First-principles data

Compound & Symmetry & Theory & Bulk modulus [GPa] \\
\hline
Fe$_{2}$CoSn & F$\bar{4}$3m & PBEsol & 186 \\
La$_{3}$P$_{2}$S & P$\bar{3}$m1 & MACE-MPA-0 (machine-learned potential) & 74 \\
Ru5Ir & P-62m & PBEsol & 356 \\
ZrNbAlC & P$\bar{6}$m2 & PET-MAD-S 1.6 (machine-learned potential) & 142 \\
Hf$_{2}$NbRh$_{6}$Zn$_{3}$ & Immm & PET-OMat-S (machine-learned potential) & 185 \\
NbRu$_{2}$Ni & P4/mmm & PBEsol & 276 \\
Cu$_{2}$HgSiSe$_{4}$ & I$\bar{4}$2m & PET-OMAD-S (machine-learned potential) & 67 \\
lead metatantalate & C2/m & MACE-MPA-0 (machine-learned potential) & 103 \\
TiAg$_{2}$Al & Fm$\bar{3}$m & HSE06 & 123 \\
SrAuSn$_{2}$Si & I4mm & PET-OMat-S (machine-learned potential) & 57 \\
IrPtNiSi$_{3}$ & R3m & PET-OMat-S (machine-learned potential) & 138 \\
La$_{2}$TaNbO$_{8}$ & Cm & PBEsol & 131 \\